First-principles data

Task: estimate the PBE+U result for Mn7SnO12 in R-3.
Answer: formation enthalpy -1.9 eV atom⁻¹

Q: What does WC give for CdZn3O4 in Amm2?
A: The formation enthalpy is -1.4 eV atom⁻¹.

Task: estimate the MACE-MPA-0 (machine-learned potential) result for MnPtNi in P3m1 (remark: not the ground state).
Answer: formation enthalpy -0.1 eV atom⁻¹

Task: estimate the LAK result for Sn2Ge3Si7 in Cm (remark: doubtful: it includes the strain energy of another functional's geometry).
Answer: formation enthalpy 0.2 eV atom⁻¹